Calculated properties

strontium calcium aluminum nitride (SrCa₂AlN₃) (P2₁/c, #14) by a fit to the RPA's screening (on r2SCAN's bands) -> inverse range of the screening 1.33 Å⁻¹